{"compound": "ferroelectric LiNbO3", "system": "F interstitial defect", "method": "DD-RSH-CAM", "remark": "this charge state isn't settled", "d_min(F–Li), q = +7 [Å]": 1.94, "d_min(F–Li), q = +6 [Å]": 1.92, "d_min(F–Li), q = -1 [Å]": 1.79, "d_min(F–Li), q = -3 [Å]": 1.83}